First-principles data

r²SCAN+rVV10 gives I4/mmm Ba2ZrS4(001) on R-3 MgTiO3(10-14) a work of separation of 0.76 J/m², a shortest distance across of 2.48 Å and an interface dipole of -0.86 eV.
r2SCAN predicts that Al_Si at the Ti5Si3(0001)/Si(111) interface (0.49·10¹⁴ at./cm²) (remark: another sort of site lies lower; the contact is strongly strained; an idealized interface; this method failed its lab check) has a segregation energy (from the interior of Si) of -1.11 eV and a segregation energy (from the interior of Ti5Si3) of -1.23 eV.
r2SCAN predicts that Mo3Ga on amorphous HfO2 (remark: a learned potential made the glass; this method failed a lab check: effective work function on HfO₂) has an effective work function of 3.993 eV.
r²SCAN+rVV10 gives the B-type pentoxide-type Ta2O5(100)/Ag(111) interface a spacing of 2.41 Å.
r²SCAN+rVV10 gives the orthorhombic PtSi(100)/cubic PtP2(100) interface (remark: this method failed a lab check: work of separation) a work of separation of 2.32 J/m².
r2SCAN gives HfNi2Ga/ZnO(0001) an interface energy of -1.45 J/m².
r²SCAN+rVV10 gives the tetragonal Ga2AsP(112) [zincblende (110)]/cubic BP(110) interface a work of separation of 1.46 J/m², a shortest distance across of 2.04 Å and an interface dipole of -0.73 eV.
r2SCAN predicts that HfN on c-BN(110) has an interface energy of 3.68 J/m².
a dielectric-dependent hybrid with spin–orbit coupling predicts that a LaScO3/AgSb0.75Ta0.25O3 heterostructure (substrate: KTaO3(001)) has a hole barrier from the first layer into the second of -0.516 eV, a calculated first layer's gap of 6.200 eV and a calculated second layer's gap of 1.882 eV.
r²SCAN+rVV10 with HSE06 band edges gives ML ZrNCl in contact with Au(110) (remark: this method failed a lab check: a barrier's change between two contacts, against spectra) an electron barrier of 0.219 eV and a hole barrier of 2.663 eV.
r²SCAN+rVV10 with HSE06 band edges predicts that the cubic ZrO2(110)/tetragonal CdZnTe2(112) [zincblende (110)] heterojunction has a valence offset (film less substrate) of -3.05 eV and a conduction offset (film less substrate) of 0.41 eV.
r2SCAN gives a film of MgTl on a-ZrO2 (remark: a learned potential made the glass; this method failed a lab check: effective work function on HfO₂) an effective work function of 3.599 eV.
r²SCAN+rVV10 predicts that Ibam SiS2(010) on I4/mcm AgAuF4(100) has a work of separation of 0.28 J/m², a shortest distance across of 2.81 Å and an interface dipole of -0.86 eV.
r²SCAN+rVV10 with HSE06 band edges gives the orthorhombic perovskite-type CaTiO3(001)/TiN(001) interface an electron barrier of 0.11 eV.
HSE06 gives the cubic ZnSe(100)/tetragonal ZnGeAs2(100) heterojunction, lattice match 2 (remark: not checked against measurements) a valence offset (film less substrate) of -0.65 eV and a conduction offset (film less substrate) of 0.65 eV.
r2SCAN predicts that a film of ScTi on a-ZrO2 (remark: a learned potential made the glass) has a work function of the parted electrode of 3.259 eV and a unrelaxed work of separation of 4.751 J/m².